BiSc2InN4 (P4/mmm), on the lattice of YSc2InN4 | SevenNet-0 (machine-learned potential) | polycrystalline shear modulus in the Voigt-Reuss-Hill approximation: 86.74 GPa | Hill Young's modulus E_H: 227.9 GPa | stiffness matrix element C11: 363.2 GPa | stiffness matrix element C12: 108.2 GPa | stiffness matrix element C13: 134.0 GPa | stiffness matrix element C33: 356.6 GPa
ReSTe (P-6m2) | PBE+D3(BJ) (remark: without LO-TO splitting) | ω_max(Γ): 365 cm^-1
calcite-type AlBO₃ | PET-OMat-S (machine-learned potential) | lowest q = 0 optical phonon frequency ν_opt (minus sign if imaginary): 244.3 cm^-1
polydymite (Ni₃S₄) | SCAN (remark: doubtful: it includes the strain energy of another functional's geometry) | formation energy: -0.50 eV atom⁻¹; vs experimental value: formation enthalpy = -301.2 kJ/mol (298 K)
Cd1 Se2 Sn1 (P4mm) | rVV10 | average volume per atom: 28.7 Å^3/atom
As4 In5 P1 (I4̄m2) | MACE-MPA-0 (machine-learned potential) | lowest q = 0 optical phonon frequency ν_opt (minus sign if imaginary): 44.84 cm^-1
C3 Ge3 Sn2 (P3m1) | GGA-PBE | average volume per atom: 17.4 Å^3/atom
Al1 Fe1 Ni1 Rh1 (Pmmm), on the lattice of FeRhPtAl | GGA-PBEsol | mean nearest-neighbour (NN) spacing: 2.618 Å | ⟨d⟩ from the Ni site to its 12 NNs: 2.687 Å
Al1 Ga1 N2 (P3m1) | HSE06@PBE | computed electronic band gap: 4.07 eV
Ni2InSb (Pmn21), +1.5% uniaxial strain along [010] | GGA-PBE | density of states N(E) averaged over approximately E_F ± 0.2 eV: 0.401 states/eV per atom
Co3 Cu1 Ni1 (R3m) | GGA-PBEsol | magnetization M: 1.11 Bohr magnetons per atom
Al1 B1 N1 P1 (P6̄m2), at 1 GPa | LDA | average volume per atom: 14.4 Å^3/atom
Fe1 Mn1 Ni9 Pt1 (P3m1) | LAK | density of states N(E) averaged over approximately E_F ± 0.4 eV: 0.687 states/eV per atom | spin polarization around the Fermi energy: -59.42 % | maximum site-projected spin moment: 3.743 Bohr magnetons
K1 Li1 N2 Sn1 (P4̄m2), -0.5% biaxial strain in the (100) plane | PET-OMat-S (machine-learned potential) | E_strained − E_unstrained: 0.299 meV per atom | average of the two in-plane principal stresses (tension taken as positive): -0.554 GPa
PbFCl-type ZrOS, +2% biaxial strain in the (001) plane, other dimensions held | HSE | computed electronic band gap: 1.79 eV
C4 Nb1 Ta1 V2 (C2/m) | PET-OMat-S (machine-learned potential) | average volume per atom: 10.2 Å^3/atom